First-principles data

calcium palladium antimonide Ca$_2$Pd$_6$Sb (space group C2/m), (110) facet, t$_{film}$ = 9.7 Å by HSE06 (remark: doubtful: it includes the strain energy of another functional's geometry) -> surface energy 1.1 J/m²
Al2PSb (space group I-42d), (110) surface, 8.2 Å film by PET-OMat-S (machine-learned potential) -> surface energy 0.7 J/m²
Ruddlesden–Popper NaLaTiO$_4$, (100) facet, t$_{film}$ = 5.6 Å by HSE06 -> surface energy 1.0 J/m²
Rb$_2$AsOF$_5$ (space group I4mm), (100) facet, t$_{film}$ = 5.9 Å by r2SCAN+D3(BJ) -> surface energy 0.3 J/m²
AuCuSeS$_3$ (space group P2$_1$/m), (001) facet, t$_{film}$ = 22.9 Å by PET-MAD-S 1.6 (machine-learned potential) -> surface energy 0.2 J/m²
Sr$_2$RhGa intermetallic (space group R3m), (11$\bar{2}$0) facet, t$_{film}$ = 10.7 Å by vdW-DF-cx (remark: doubtful: it includes the strain energy of another functional's geometry) -> surface energy 0.9 J/m²
YPd2Sb (space group P63/mmc), (10-10) surface, 11.7 Å film by HSE03 (remark: doubtful: it includes the strain energy of another functional's geometry) -> surface energy 1.3 J/m²
platinum gallium silicide Pt$_6$Ga$_8$Si (space group R$\bar{3}$), (10$\bar{1}$1) facet, t$_{film}$ = 11.7 Å by HSE06 (remark: doubtful: it includes the strain energy of another functional's geometry) -> surface energy 1.3 J/m²
Y$_3$Fe$_4$Ga$_4$ intermetallic (space group I$\bar{4}$3m), (001) facet, t$_{film}$ = 10.9 Å by HSE06 (remark: doubtful: it includes the strain energy of another functional's geometry) -> surface energy 1.4 J/m²
Na2Cu2ZrS4 (space group C2/m), (001) surface, 13.0 Å film by vdW-DF-cx (remark: doubtful: it includes the strain energy of another functional's geometry) -> surface energy 0.4 J/m²
MgCoGa$_2$ intermetallic (space group P2$_1$/c), (010) facet, t$_{film}$ = 10.7 Å by HSE06 (remark: doubtful: it includes the strain energy of another functional's geometry) -> surface energy 1.6 J/m²
Bi$_2$O$_2$Se (space group C2/c), (100) facet, t$_{film}$ = 4.1 Å by HSE06 -> surface energy 0.1 J/m²